Calculated properties

## LiCd2AlSe4 [I-4], at 2 GPa
hybrid DFT (HSE06) results
computed smallest direct gap: 2.792 eV

## As8 Ge1 Se8 Sn7 [P2]
HSE06+D3(BJ) results
computed smallest direct gap: 2.132 eV

## double perovskite dicesium sodium yttrium hexachloride
evGW0@r²SCAN results
computed smallest direct gap: 8.434 eV

## strontium acetylide-I, (110) in-plane biaxial strain of +2.4%
hybrid DFT (HSE06) results
computed smallest direct gap: 3.767 eV
energy relative to the unstrained cell: 9.050 meV/atom
mean in-plane stress, positive in tension: 3.006 GPa

## Ag3 I4 Li1 [I-42m], (001) in-plane biaxial strain of +1%
HISS+SOC results
computed smallest direct gap: 3.185 eV

## Hg1 Mg3 S3 Te1 [Pmm2]
hybrid DFT (HSE06) results
computed smallest direct gap: 1.719 eV

## As1 Ca1 Cd1 H1 [P63mc], uniaxial strain ∥ [11-20]: +1%
DFT (PBEsol) results
computed smallest direct gap: 1.143 eV

## Ag1 Bi1 S1 Te1 [R3m], fixed NaBiSTe cell
PBEsol+SOC results
remark: doubtful: the gap is so narrow that the bands may be crossed or inverted
computed smallest direct gap: 0.484 eV

## Ag1 Cs5 I4 [I4/mmm]
DFT (r2SCAN) results
computed smallest direct gap: 1.979 eV

## Li4NI [R-3m]
LAK results
computed smallest direct gap: 2.528 eV

## Al6Si5 [R-3c], on the lattice of Al6Ge5
hybrid DFT (HSE06) results
computed smallest direct gap: 1.197 eV

## Ca3 S1 Se2 [Immm]
SCAN results
computed smallest direct gap: 3.227 eV